Computed values

Ta6GaSb (Pm-3, No. 200), point defect Mo_Ta, 1 of 24 replaced; r2SCAN; substitution energy -0.18 eV
BaAl2S4 (P4/nbm), (100) surface, 7.7 Å film; r²SCAN+SOC; EA 2.61 eV
BaMn2Ge2(1 0 0) (I4/mmm, No. 139), 8.1 Å thin film; r2SCAN (remark: doubtful: it includes the strain energy of another functional's geometry); surface energy γ 1.05 J/m²
Na3NbSe4 (I-43m); DD-r²SCANH; calculated maximum gap around the Fermi energy 2.543 eV; calculated HOMO-LUMO gap 2.543 eV
BaMgO2(0 1 0) (Pnma, No. 62), 8.7 Å thin film; PBEsol; EA 1.53 eV
Na2BiInSe4 (P2/m, No. 10), neutral point defect V_Na (site 2 of 2), 32-atom supercell; PBEsol+D3(BJ) (remark: doubtful); cell spin magnetic moment 0.398 μ_B; maximum local spin moment 0.036 μ_B
Au3In3Sn (R-3); PET-OMat-S (machine-learned potential); bulk modulus B0 52 GPa
HfZrCr4 (F-43m, No. 216), neutral point defect Zr_Hf, vs. pure elements, 24 atoms/cell; PET-OMat-S (machine-learned potential); energy of formation 0.19 eV